Simulation summary

PET-MAD-S 1.6 (machine-learned potential) run on In4GaAs2N3 [#12] (remark: doubtful: the cell and its end members may not have kept one structure) finished: mixing energy relative to In4GaN5 and In4GaAs5 in the I4/m structure = 209.6 meV atom⁻¹